WMoCuAl5 (No. 123)
functional: SevenNet-0 (machine-learned potential)
cell volume per atom: 14.8 Å³ per atom